DFT results

Compound	Space group	System	Functional	Remark	Result
hexagonal BN	-	interstitial chlorine atom	DD-RSH-CAM	a lower state may be missing; this method missed its lab check on levels	emission width at 300 K (electron capture at charge 0) 0.82 eV
InAl7N8	Cm	Ta on In's site, an ordered alloy	HSE	-	emission width at 300 K (hole capture at charge +1) 0.62 eV
4H-SiC	-	barium atom occupying a carbon lattice site, site 2b, first coordination shell 4 × Si, average site–Si distance 1.88 Å	HSE	a charge may not be stable	emission width at 300 K (hole capture at charge +1) 0.30 eV
wurtzite AlN	P63mc, No. 186	titanium atom occupying an aluminum lattice site	DD-RSH-CAM	this method missed its lab check on levels	emission width at 300 K (hole capture at charge 0) 0.68 eV
ZnTe	F-43m, No. 216	tin atom occupying a tellurium lattice site	DD-RSH-CAM	-	emission width at 300 K (electron capture at charge 0) 0.32 eV
ferroelectric NbLiO3	R3c, No. 161	tin atom occupying a lithium lattice site	DD-RSH-CAM	a charge may not be stable	emission width at 300 K (hole capture at charge +2) 0.66 eV
MgO	Fm-3m	B on O's site	HSE	-	emission width at 300 K (hole capture at charge -1) 0.71 eV
ordered Hf0.5Zr0.5O2	Cmmm, No. 65	interstitial zinc atom	DD-RSH-CAM	a lower state may be missing; a less sure level; a charge may not be stable; this method missed its lab check on levels	emission width at 300 K (hole capture at charge +1) 0.73 eV
anatase (TiO2)	-	interstitial carbon atom	DD-RSH-CAM	a lower state may be missing; not converged with the cell's size; this method missed its lab check on levels	emission width at 300 K (hole capture at charge +3) 0.76 eV
α-Ga2O3	R-3c, No. 167	interstitial copper atom	DD-RSH-CAM	a lower state may be missing; this method missed its lab check on levels	emission width at 300 K (electron capture at charge +3) 0.78 eV
C	Fd-3m	interstitial Na	DD-RSH-CAM	the carriers may be the host's own; a lower state may be missing; this method missed its lab check on levels	emission width at 300 K (hole capture at charge 0) 0.72 eV
Si2ON2	Cmc21	Ta on Si's site	HSE	this method missed its lab check on levels	emission width at 300 K (hole capture at charge 0) 0.74 eV